Simulation summary

r2SCAN+rVV10 predicts that the reaction O-Zr(NMe2)3* → O-ZrH(NMe2)2* + MeN=CH2 (β-hydride elimination; following O-H* + Zr(NMe2)4 → O-Zr(NMe2)3* + HNMe2; the grafted Zr is bonded to one O and one OH of the surface) on α-cristobalite SiO₂(101) surface with a single-silanol density of 4.9 nm⁻² (1.63 nm² surface cell) (remark: not checked against measurements) has a forward reaction barrier, Ea,fwd of 1.65 eV, a reverse activation barrier measured from the adsorbed final state of 0.29 eV and an energetic span of the reaction path, desorption included (largest rise from any state to a later one) of 2.41 eV.
r2SCAN+rVV10 gives the reaction In-O + H2O → In-OH + H-O of one molecule with one In-O bond in InGaZnO₄ (amorphous) (at one 2.09 Å bond picked as typical, with the attacked In bonded to 5 O, and the leaving O to 1 Ga, 1 Zn and 1 In at angles of 102° and 137° to the bond) (remark: barely checked against measurements; a learned potential made the glass; other bonds change too; probably about 0.2 eV too low, to judge by coupled cluster on molecules; the search is unsure in glasses with a metal; includes the molecule's move from another atom, where it may react more easily; the attacked bond doesn't fully break) an activation energy relative to the molecule's lowest-energy state next to the bond of 1.49 eV.
rev-vdW-DF2//r2SCAN+rVV10 predicts that the etch step *MoO2F + *F → MoO2F2(g) (the Mo is an adatom, and takes F from the terrace) on F-covered Mo(110) (8.0 F atoms per nm² on the terrace) (1.12 nm² surface cell) (remark: not checked against measurements; the products lie above the transition state; the saddle covers only part of the step; the saddle may be that of another motion) has a forward barrier measured from an intermediate of 0.50 eV and an effective barrier including desorption, defined as the largest rise from any state to a later state of 3.43 eV.
RPBE//r2SCAN+rVV10 gives the reaction GeH2* → GeH* + H* (decomposition of an adsorbed fragment; the group's H moves to a surface Ge atom that is two bonds from its site) bridging the two atoms of one dimer (Ge and Ge) on otherwise clean Ge(001)-2×1 (2.56 nm² cell) (remark: r2SCAN+rVV10 missed its lab check on barriers) a forward reaction barrier, Ea,fwd of 0.88 eV and an energy barrier of the reverse step of 1.00 eV.
RPBE//r2SCAN+rVV10 predicts that the reaction Ti(NMe2)4 → Ti(NMe2)3* + NMe2* (Ti(NMe2)4 = tetrakis(dimethylamido)titanium) on clean (0001) surface of cobalt (0.84 nm² supercell) (remark: r2SCAN+rVV10 missed its lab check on barriers; crowded by its periodic images; the saddle may be that of another motion) has an ETS − EIS, with the adsorbed state as initial state (IS) of 0.24 eV and an energy of the transition state with respect to the separated reactants of 1.68 eV.
rev-vdW-DF2//r2SCAN+rVV10 predicts that the reaction Ti(NMe2)4 → Ti(NMe2)3* + NMe2* (dissociative adsorption) on clean ruthenium (0001) surface (1.01 nm² surface cell) (remark: r2SCAN+rVV10 missed its lab check on barriers) has a surface reaction barrier from the adsorbed reactant, E_act of 0.76 eV, an ETS − E(separated reactants) of -2.26 eV, an energy barrier of the reverse step of 0.16 eV and a ΔE‡_overall, largest rise from any state to a subsequent one of 0.76 eV.
r2SCAN+rVV10 gives the etch step (*Si)3Si• + CH2F2(g) → (*Si)3SiF + CH2F(g) (the dangling bond taking F from CH2F2) on Si(111), with one F on each top Si atom (1.15 nm² cell) (remark: this method missed its lab check on barriers; its electronic state is in doubt; semilocal DFT tends to lower or remove radicals' barriers) a forward activation barrier starting from the adsorbed reactant of 0.69 eV, an ETS − E_separated reactants of 0.43 eV, a reverse reaction barrier with the products still adsorbed of 1.14 eV and an effective barrier including desorption, defined as the largest rise from any state to a later state of 0.69 eV.
rev-vdW-DF2//r2SCAN+rVV10 predicts that the reaction OH* → O* + H* (ligand's decomposition on a metal; following H2O → OH* + H) on bare Ir(111) (1.02 nm² cell) has a forward reaction barrier, Ea,fwd of 0.92 eV and an energy barrier of the reverse step of 1.14 eV.